Simulation summary

1. thermal ALD of MoSi2 on Si-terminated hexagonal MoSi2(10-11) from Mo(N(CH3)2)4, then Si2H6, doses: 10 Pa for 2 s then 100 Pa for 10 s, with 5 s purges: a mean-field microkinetic model on r2SCAN+rVV10//rev-vdW-DF2 (worse than guessing on published processes) (remark: this model missed its lab check; growth from the precursor alone may be false; the model has no sink for the precursor's carbon, so any that stays limits growth; saturation is unsure, as dense layers rebuild the surface; unlimited, CVD-like growth from an endless supply of gas, off the film's composition, with solid MoC favoured) net number of Mo atoms deposited per unit area per cycle at 400 °C 120000 atoms/nm², net number of Si atoms deposited per unit area per cycle at 400 °C 20000 atoms/nm²
2. thermal ALD of Mo on Mo(111) from Mo(CO)6, then H2, doses: 10 Pa for 2 s then 100 Pa for 10 s, with 5 s purges: a mean-field microkinetic model on rev-vdW-DF2 (worse than guessing on published processes) (remark: this model missed its lab check; the model has no sink for the precursor's carbon, so any that stays limits growth; saturation is unsure, as dense layers rebuild the surface; unlimited, CVD-like growth from an endless supply of gas, with solid C favoured; the precursor alone deposits more if its residues can form a compound) net number of Mo atoms deposited per unit area per cycle at 200 °C 130 atoms/nm², net number of Mo atoms deposited per unit area per cycle at 300 °C 5700 atoms/nm², net number of Mo atoms deposited per unit area per cycle at 400 °C 14000 atoms/nm²
3. thermal ALD of Mo2N on Mo/N-terminated β-Mo2N(001) from MoH2Cp2, then NH3, doses: 10 Pa for 2 s then 100 Pa for 10 s, with 5 s purges: a mean-field microkinetic model on optB88-vdW//rev-vdW-DF2 (worse than guessing on published processes) (remark: this model missed its lab check; the model lacks some of a nitride's states, so a lack of growth may be false; the precursor already loosens a ligand as it lands; the model has no sink for the precursor's carbon, so any that stays limits growth; saturation is unsure, as dense layers rebuild the surface; no growth of Mo2N, with solid C favoured; that may be false, as this functional puts deposition too far uphill) net number of Mo atoms deposited per unit area per cycle at 100 °C 0.00 atoms/nm², net number of N atoms deposited per unit area per cycle at 100 °C 0.00 atoms/nm², net number of Mo atoms deposited per unit area per cycle at 200 °C 0.00 atoms/nm², net number of N atoms deposited per unit area per cycle at 200 °C 0.00 atoms/nm², net number of Mo atoms deposited per unit area per cycle at 300 °C 0.00 atoms/nm², net number of N atoms deposited per unit area per cycle at 300 °C 0.00 atoms/nm²